First-principles data

Within r2SCAN+U, Na3Cr(PO4)2 in C2/m is found to have an electron density-of-states effective mass of 20 mₑ, a conduction band effective density of states Nc at room temperature of 2.2e+21 per cm³, an energy offset of the next same-spin conduction band of 0.11 eV, a hole mass of 6.2 mₑ, a mdh* of 7.5 mₑ and a hole effective density of states (Nv) at room temperature of 5.1e+20 per cm³.
scandium palladium silicide (Sc3Pd2Si3) in Cmcm was studied in r2SCAN meta-GGA, where its 450 nm reflectance equals 43 %, its 550 nm reflectance equals 49 %, its 633 nm reflectance equals 49 % and its 650 nm reflectance equals 49 %.
Within r2SCAN+rVV10, C10H9ClO2 in P-1 is found to have an elastic shear modulus of 5.8 GPa, a Young modulus of 15.4 GPa, a Poisson ratio of 0.32, a density of 1.53 g/cc, a bulk modulus −V(∂P/∂V) of 12.3 GPa and a universal anisotropy index A^U of 7.2.
Within r2SCAN meta-GGA, strontium tin germanide (Sr3SnGe3) in Cmcm is found to have a ρ × λ (worst axis) of 66.7 ×10⁻¹⁶ Ω m².
K2BaPu2O7 in I4/mmm was studied in r2SCAN+U, where its mean atomic volume equals 17.2 Å^3/atom.
Within r2SCAN meta-GGA, orthorhombic Dy2TiO5 is found to have an electron mass parallel to the b-axis of 1.6 mₑ and a me*[001] of 1.8 mₑ.
Within r2SCAN meta-GGA, TlGaSi3O8 in P-1 is found to have a shortest Si–O bond length of 1.60 Å, a shortest Ga–O bond length of 1.81 Å and a shortest Tl–O bond length of 2.87 Å.
In4Sn4Bi intermetallic in I4/mmm was studied in r2SCAN meta-GGA, where its number of 5s electrons per indium atom in filled states equals 1.4, its centroid of the occupied In 5s PDOS (EF = 0) equals -4.43 eV, its number of 5p electrons per indium atom in filled states equals 1.6, its centroid of the occupied In 5p PDOS (EF = 0) equals -4.05 eV, its number of 5s electrons per tin atom in filled states equals 1.7 and its centroid of the occupied Sn 5s PDOS (EF = 0) equals -6.49 eV.